DFT results

crystal, symmetry, case, functional, remark, result
Ag2 As1 Cu4 P1 S8, "Pm, #6", -, r²SCAN, -, formation energy -0.30 eV/atom
Nb7 O9 Sr1, "P4/mmm, #123", "neutral O vacancy defect (site 2 of 4), pure-element reservoirs, 34-atom supercell", r²SCAN, -, formation energy 6.45 eV
N4 Pb1 Si3 Ti8, "R-3m, #166", -, HSE, -, volume 13.0 Å³/atom
Au1 C1 Nb2, "R-3m, #166", -, SCAN+rVV10, -, density of states within about 0.4 eV of the Fermi level 0.487 states/eV per atom
S2 Se1 Zn3, "Pm, #6", "neutral Zn vacancy defect (site 6 of 6), pure-element reservoirs, 24-atom supercell", PET-OMat-S (machine-learned potential), -, formation energy 3.72 eV
C2 Ca1 Co1 O6, "R-3, #148", "S substitutional on O, 1 out of 24", PBEsol+DMFT, -, largest lasting moment of a d shell in the paramagnet 2.908 μB; largest instantaneous moment of a d shell 2.926 μB
Cr1 Cs4 S3 Se1, "Cm, #8", -, HSE, -, density 3.627 g/cm³; mean distance to the nearest neighbour 2.799 Å; lattice constant a 10.07 Å; lattice constant b 10.02 Å; lattice constant c 8.429 Å; β of the conventional cell 125.2 °
Pt1 Si1 Zr4, "P4/mcc, #124", "neutral Pt self-interstitial, 24-site supercell", r²SCAN, -, largest shift of a host atom 0.666 Å
As1 Pt1 Sr1, "I4_1md, #109", -, HSE, doubtful: it includes the strain energy of another functional's geometry, formation energy -1.14 eV/atom
Ba3 K1 O9 Ru2, "P-3m1, #164", "P substitutional on O (5-fold site), 1 out of 18", GGA-PBEsol, not the ground state; doubtful: the cell isn't fully relaxed, substitution energy 3.66 eV
Ag5 Al4, "I4/mmm, #139", "neutral interstitial C, supercell of 27 atoms, under aluminum-rich conditions", GGA-PBEsol, -, formation energy 2.02 eV
Mg5Zn2O7, Immm, -, r²SCAN, -, formation energy -2.56 eV/atom